Calculated properties

## Pd3Au2Bi(10-13) [P-3m1]
r2SCAN results
surface energy σ: 1.02 J/m2

## Ni2V4O9 [Cc], (101) surface
r2SCAN results
surface energy σ: 1.26 J/m2

## Al12Pb(001) [I4/mmm]
r2SCAN results
surface energy σ: 0.80 J/m2

## Sr2Rh2Sb(11-1) [C2/c]
r2SCAN results
surface energy σ: 0.78 J/m2

## Ba4MgTa10O30(011) [Imm2]
r2SCAN results
remark: perhaps lowered by a distortion
surface energy σ: 1.20 J/m2

## AgZnGaSe3(001) [I-42d]
r2SCAN results
surface energy σ: 0.44 J/m2

## CrCo4(312) [I4/m]
r2SCAN results
surface energy σ: 2.48 J/m2

## WC-type ZrS [P-6m2], (11-20) surface
r2SCAN results
surface energy σ: 1.84 J/m2

## CsDyZnO3(130) [Cmcm]
r2SCAN results
surface energy σ: 0.50 J/m2

## Au9Si2O8(NO3) [P1], (11-1) facet
r2SCAN results
surface energy σ: 0.24 J/m2

## Sr5Fe5O14(111) [C2/m]
r2SCAN results
surface energy σ: 1.12 J/m2

## CaCu2V2O8(001) [P21/c]
r2SCAN results
surface energy σ: 0.52 J/m2

## rocksalt SrS(100) [Fm-3m]
r²SCAN+rVV10 results
surface energy σ: 0.57 J/m2

## cubic SrGeO3(310)
r2SCAN results
surface energy σ: 1.23 J/m2

## ordered Mg0.5Hg0.5S(100) [I-42d]
r2SCAN results
surface energy σ: 0.50 J/m2

## Sc3AgGa2(01-11) [P-3m1]
r2SCAN results
surface energy σ: 1.37 J/m2